Calculated properties

GdOs2Si2 (space group I4/mmm, No. 139), (100) face, t_film = 4.1 Å / PET-OMat-S (machine-learned potential) / E_surf 2.90 J m-2
HC2N3 (space group Cmc2_1, No. 36), (110) face, t_film = 7.7 Å / HSE12s / conduction band minimum below the vacuum level 2.97 eV